GGA-PBE predicts that FeSi-type PtAl has a density of states within about 0.2 eV of the Fermi level of 0.184 states/eV per atom.